First-principles data

formula	space group	system	method	remark	result
BaAuCd3	I4mm, no. 107	-	r2SCAN	-	cell volume per atom 27.1 Å³/atom
Ca3MoO6	R-3, no. 148	-	HSE06	-	ΔE_f -2.73 eV per atom
BiAlO3	R-3, no. 148	in the unit cell of BiGaO3	r²SCAN+D3(BJ)	-	lowest ω_opt(Γ) (< 0 if imaginary) 108.5 cm^-1
Ag4Au2TaNbS8	P-4m2, no. 115	-3% (001) biaxial strain	RS-DDH	-	computed bandgap energy 2.61 eV
CsICl6	R-3m, no. 166	-	r²SCAN+D3(BJ)-ATM	without LO-TO splitting	ω_max(Γ) 288 cm^-1
ZrPtSi	Pnma	-	SCAN	doubtful: it includes the strain energy of another functional's geometry	ΔE_f -1.36 eV per atom
CGeSi4	Cm, no. 8	-	PBEsol	-	compression modulus 111 GPa
Ba2Br5	Ibam	-1.5% biaxial strain in the (001) plane	HSE12s	-	cell volume per atom 32.3 Å³/atom